## Sc3RhO6 (scandium rhodium oxide) (R-3, #148)
r2SCAN results
formation energy per atom: -3.11 eV/atom

## Pr3Ga5O12 (Ia-3d)
r2SCAN results
formation energy per atom: -2.72 eV/atom

## zinc-blende SnC (F-43m, #216)
r2SCAN results
formation energy per atom: 0.76 eV/atom

## Cd2FeSbO6 (R3, #146)
r²SCAN+U results
formation energy per atom: -1.60 eV/atom

## Ba2HfO4 (barium hafnium oxide) (I4/mmm, #139)
HSE06 results
formation energy per atom: -3.23 eV/atom

## intermetallic Ti3RuPd4 (P4/mmm, #123)
r2SCAN results
formation energy per atom: -0.67 eV/atom

## FeSiO3 (C2/c)
r²SCAN+U results
formation energy per atom: -2.48 eV/atom
experiment: FeSiO3 (phase not stated): formation enthalpy -273.5 kcal/mol, or -2.372 eV/atom (291 K)

## PtSiSb (Pbca, #61)
r2SCAN results
formation energy per atom: -0.52 eV/atom

## Y7Sn3C2 (I4/mmm)
r²SCAN+rVV10 results
formation energy per atom: -0.84 eV/atom

## YRu2Ge2 (I4/mmm)
r2SCAN results
formation energy per atom: -0.70 eV/atom

## ZrMo2O8 (C2/m)
r²SCAN+rVV10 results
formation energy per atom: -2.55 eV/atom

## intermetallic Ce2Ni3Ga5 (Ibam, #72)
r2SCAN results
formation energy per atom: -0.61 eV/atom